Simulation summary

* SrPt4As6 (C2/c), Te substituting for As (site 1 of 3), 1 in 24: r²SCAN+SOC (remark: doubtful: it includes the strain energy of another functional's geometry) substitution energy E_sub 0.90 eV
* Ca2YPt9 (C2/m), Sc substituting for Ca, 1 in 6: r²SCAN+D3(BJ) (remark: doubtful: it includes the strain energy of another functional's geometry) substitution energy E_sub -0.05 eV
* zinc telluride (F-43m, No. 216), P incorporated on the Zn sublattice (PZn), on 1 of 16 sublattice sites: r2SCAN meta-GGA substitution energy E_sub 3.93 eV
* AgCaS4Ta (Cmcm, No. 63), Na incorporated on the Ca sublattice (NaCa), on 1 of 4 sublattice sites: HSE06 hybrid DFT (remark: doubtful: it includes the strain energy of another functional's geometry) substitution energy E_sub 3.62 eV
* LaAg3Al (I4mm), Ge substituting for Al, 1 in 5: HSE06 hybrid DFT substitution energy E_sub -0.56 eV
* δ-titanium nitride, Li incorporated on the Ti sublattice (LiTi), on 1 of 16 sublattice sites: DFT (PBEsol) substitution energy E_sub 1.76 eV
* AlCo2Si2 (P-3m1, No. 164), Ni incorporated on the Co sublattice (NiCo), on 1 of 18 sublattice sites: PET-OMat-S (machine-learned potential) substitution energy E_sub 0.03 eV
* θ-alumina (C2/m, No. 12), Sc incorporated on the Al sublattice (ScAl) (6-fold site), on 1 of 24 sublattice sites: rev-vdW-DF2 (remark: doubtful: it includes the strain energy of another functional's geometry) substitution energy E_sub -0.97 eV
* Al7Ni (Fm-3m, No. 225), Zn incorporated on the Al sublattice (ZnAl) (next to 12 Al), on 1 of 28 sublattice sites: DFT (PBEsol) substitution energy E_sub 0.18 eV
* Al4Pt3Rh (R3, No. 146), Pd incorporated on the Pt sublattice (PdPt), on 1 of 12 sublattice sites: rev-vdW-DF2 (remark: doubtful: it includes the strain energy of another functional's geometry) substitution energy E_sub 0.21 eV
* Ga2B2P3Sb (P1), Si substituting for P (site 2 of 6), 1 in 12: r2SCAN meta-GGA (remark: doubtful) substitution energy E_sub 1.14 eV
* MoNb2S8Zr (P3m1, No. 156), Cr incorporated on the Nb sublattice (CrNb) (site 1 of 2), on 1 of 6 sublattice sites: HSE06 hybrid DFT (remark: doubtful: it includes the strain energy of another functional's geometry) substitution energy E_sub 1.94 eV
* AgCd2InS4 (I-42m, No. 121), Al incorporated on the In sublattice (AlIn), on 1 of 5 sublattice sites: DFT (PBEsol) substitution energy E_sub -1.27 eV
* Ca5Ga2N4 (P2_1/c, No. 14), Sc incorporated on the Ca sublattice (ScCa) (site 3 of 3), on 1 of 20 sublattice sites: vdW-DF2 (remark: doubtful: it includes the strain energy of another functional's geometry) substitution energy E_sub -0.86 eV
* CdCu2SnTe4 (I-42m, No. 121), Pt incorporated on the Cd sublattice (PtCd), on 1 of 4 sublattice sites: optB88-vdW (remark: doubtful: it includes the strain energy of another functional's geometry) substitution energy E_sub 1.31 eV
* ZrPtS2Se2 (P-3m1), As substituting for Se, 1 in 8: HSE06+D3(BJ) substitution energy E_sub 1.05 eV